Formula & Symmetry & System & Theory & Remark & Result \\
\hline
surface-bound SiHF$_{2}$ on IrSi (011) in the b < a < c axis setting, Si-terminated & - & - & rev-vdW-DF2 & - & Bader charge on the adsorbate (net) 0.50 e; ΔΦ$_{ads}$ at an area of 1.57 nm² per adsorbate 0.18 eV; highest harmonic vibrational frequency of the adsorbate 1757 1/cm \\
gas-phase dissociative ionization e⁻ + HfCp(OMe)3 → HfCp(OMe)2 + OCH3⁺ (rearranged) + 2 e⁻ & - & - & B2GP-PLYP-D3(BJ)//ωB97X-D3(BJ) & not checked against measurements & minimum energy thermochemically required for the reaction at 0 K 12.11 eV \\
Ni2Si & Pnma & O trapped at a vacancy of Ni, the lowest of the inequivalent Ni sites, O next to 2 Si and 2 Ni & r²SCAN+rVV10 on rescaled r²SCAN geometries & not checked against measurements; includes the vacancy's move to another kind of site & binding energy of interstitial oxygen to the vacancy excluding ZPE (positive for attraction) 1.10 eV; energy released when the vacancy captures an interstitial O atom (positive if exothermic, with r²SCAN zero-point correction) 1.10 eV \\
gaseous Rh(MeCp)(chd) & - & 10 Pa in 100 Pa of N2, chd: 1,3-cyclohexadiene & unimolecular rate theory on CCSD(T)//PBE0-D3(BJ) & the same calculation in ωB97M-V missed its lab check on main-group rates; faster routes may be missing; the fastest channel needs a change of spin, so may be far slower & log10(k$_{max}$ / s⁻¹) for total one-step unimolecular decomposition at 100 °C, with k$_{max}$ an upper bound -29.9; log10(k$_{max}$ / s⁻¹) for total one-step unimolecular decomposition at 200 °C, with k$_{max}$ an upper bound -19.2; log10(k$_{max}$ / s⁻¹) for total one-step unimolecular decomposition at 300 °C, with k$_{max}$ an upper bound -12.2; log10(k$_{max}$ / s⁻¹) for total one-step unimolecular decomposition at 400 °C, with k$_{max}$ an upper bound -7.3; lower-limit temperature for total one-step unimolecular decomposition at 0.01 s⁻¹ 555 °C \\
diamond cubic Si & Fd-3m & Pt on Si's site next to interstitial O, charge 0 & r²SCAN & such values missed their lab check; one k-point can split like atoms by about 0.3 eV; the frozen core may make Si's shifts 10 to 20% too large & initial-state Si 2p core-level shift ΔE$_{B}$ with respect to the perfect crystal for the atom at 1.3 Å from the defect centre 0.48 eV; initial-state Si 2p core-level shift (CLS) in binding energy vs. pristine bulk, mean over 2 atoms 2.8 Å from the defect centre 0.11 eV; initial-state Si 2p core-level shift ΔE$_{B}$ with respect to the perfect crystal for the atom at 2.9 Å from the defect centre 0.33 eV; initial-state Si 2p core-level shift (CLS) in binding energy vs. pristine bulk, mean over 2 atoms 3.2 Å from the defect centre -0.17 eV; initial-state Si 2p core-level shift ΔE$_{B}$ with respect to the perfect crystal for the atom at 3.4 Å from the defect centre -0.09 eV; initial-state Si 2p core-level shift (CLS) in binding energy vs. pristine bulk, mean over 2 atoms 3.8 Å from the defect centre -0.20 eV \\
the reactant complex of the gas-phase reaction HfCpCl3 + HOSiH2OSiH2OH → Hf(OSiH2OSiH2OH)Cl3 + CpH & - & singlet; second reactant: a molecular model of a pair of neighbouring silanols; surface modeled: silica & ωB97X-D3(BJ) & - & entropy minus the summed entropies of the isolated reactants, all at 1 bar and 298 K -233.6 J/(mol K); d(Hf–O) of the additional bond between the reactants 2.34 Å; Mayer bond order for the additional inter-reactant Hf-O bond 0.34; net Hirshfeld charge on the first reactant moiety -0.21 e \\
low-density a-InGaZnO$_{4}$ model with ρ = 5.24 g·cm⁻³ & - & O atom (bonded to 1 In and 3 Zn; 3.75 Å from the defect) at an O vacancy (charge 0; the missing O was bonded to 1 In, 1 Ga and 1 Zn; nearest metals Ga at 1.5 Å, In at 1.9 Å, Zn at 3.0 Å, Zn at 3.4 Å and Zn at 3.7 Å) & r²SCAN & such values missed their lab check; a learned potential made the glass & ¹⁷O quadrupolar coupling constant C_Q 2.22 MHz; quadrupolar asymmetry 0.61 \\
the gas-phase dissociative electron attachment e⁻ + Ru(CO)(CNMe) → Ru(CNMe)⁻ + CO & - & CNMe: methyl isocyanide & ωB97M-V//ωB97X-D3(BJ) & not checked against measurements; a ground state's spin is unsure & minimum energy thermochemically required for the reaction at 0 K 1.02 eV \\